## monoclinic Ba6CoNi2Ge3 (space group Cm, #8)
r2SCAN results
density of states within about 0.4 eV of the Fermi energy: 0.652 states/eV per atom
near-E_F spin polarization: -3.45 %

## hexagonal SrCo2Al9 (space group P6/mmm, #191)
r2SCAN+rVV10 results
density of states within about 0.4 eV of the Fermi energy: 0.165 states/eV per atom

## monoclinic ZrPd4Pt4 (space group Cm, #8)
r2SCAN results
density of states within about 0.4 eV of the Fermi energy: 0.833 states/eV per atom
Γ-point frequency of the computational cell's topmost phonon branch: 199.2 cm^-1
mixing energy relative to ZrPt8 and ZrPd8 in the I4/mmm structure: -23.50 meV/atom

## orthorhombic Pd8NiPt (space group Cmmm, #65)
r2SCAN results
density of states within about 0.4 eV of the Fermi energy: 1.299 states/eV per atom
near-E_F spin polarization: -37.17 %
largest local magnetic moment (spin contribution): 1.143 μ_B

## tetragonal Ti4Ru4C3N (space group I4mm, #107)
HSE06 results
density of states within about 0.4 eV of the Fermi energy: 0.410 states/eV per atom

## monoclinic Zr4SeS (space group C2/m, #12)
MS1 results
density of states within about 0.4 eV of the Fermi energy: 0.548 states/eV per atom

## WV3S6Te2 (space group P3m1)
MS0 results
density of states within about 0.4 eV of the Fermi energy: 0.207 states/eV per atom
near-E_F spin polarization: 2.90 %
largest local magnetic moment (spin contribution): 1.097 μ_B

## triclinic VNi5 (space group P-1, #2)
MS1 results
density of states within about 0.4 eV of the Fermi energy: 1.070 states/eV per atom

## orthorhombic CrAu2 (space group Fmmm, #69)
MS-B86bl results
density of states within about 0.4 eV of the Fermi energy: 0.467 states/eV per atom
largest local magnetic moment (spin contribution): 3.600 μ_B

## orthorhombic ScZrRuCu (space group Imm2, #44)
N12 results
density of states within about 0.4 eV of the Fermi energy: 0.692 states/eV per atom

## hexagonal VGe2 (space group P6222, #180)
r2SCAN+rVV10 results
density of states within about 0.4 eV of the Fermi energy: 0.494 states/eV per atom

## orthorhombic Ni2PdS4 (space group Cmmm, #65)
HSE06 results
density of states within about 0.4 eV of the Fermi energy: 0.386 states/eV per atom
Γ-point frequency of the computational cell's topmost phonon branch: 359.8 cm^-1

## monoclinic Hf4S5Te3 (space group Pm, #6), uniaxial strain ε = +1.6% along [100]
SCAN results
density of states within about 0.4 eV of the Fermi energy: 0.133 states/eV per atom

## hexagonal SrCo3AlGa (space group P63/mmc, #194)
HSE06 results
density of states within about 0.4 eV of the Fermi energy: 0.288 states/eV per atom
near-E_F spin polarization: 51.38 %
largest local magnetic moment (spin contribution): 1.873 μ_B

## ZnYAl4 (space group P-3m1)
vdW-DF3-opt2 results
density of states within about 0.4 eV of the Fermi energy: 0.478 states/eV per atom

## orthorhombic Ti2VZn (space group Cmmm, #65)
SG4 results
density of states within about 0.4 eV of the Fermi energy: 1.390 states/eV per atom

## ZrCoZnIn (space group F-43m)
vdW-DF3-opt1 results
density of states within about 0.4 eV of the Fermi energy: 0.535 states/eV per atom

## Nb8AsP7 (space group Cmm2), +1.6% biaxial strain in the (010) plane, other dimensions held
HSE06 results
density of states within about 0.4 eV of the Fermi energy: 0.143 states/eV per atom
strain energy E_s: 11.06 meV/atom
⟨σ_∥⟩ (tension positive): 6.729 GPa

## tetragonal Fe8Co2GaSn (space group I4/mmm, #139)
r2SCAN results
density of states within about 0.4 eV of the Fermi energy: 0.621 states/eV per atom
near-E_F spin polarization: -50.65 %
largest local magnetic moment (spin contribution): 2.941 μ_B

## YAgZn (space group P-6m2), on the lattice of YAgAl
rSCAN results
density of states within about 0.4 eV of the Fermi energy: 0.688 states/eV per atom

## monoclinic TiTa2W (space group C2, #5)
HSE06 results
density of states within about 0.4 eV of the Fermi energy: 0.805 states/eV per atom
Γ-point frequency of the computational cell's topmost phonon branch: 257.1 cm^-1
mixing energy relative to TiW3 and TiTa3 in the Immm structure: -57.47 meV/atom

## trigonal Ge4S5Te3 (space group P3m1, #156)
MVS results
density of states within about 0.4 eV of the Fermi energy: 0.357 states/eV per atom

## VTaCN (space group P31m)
SOGGA results
density of states within about 0.4 eV of the Fermi energy: 0.448 states/eV per atom

## trigonal WSi5C6 (space group P3m1, #156)
PBEsol+SOC results
density of states within about 0.4 eV of the Fermi energy: 0.175 states/eV per atom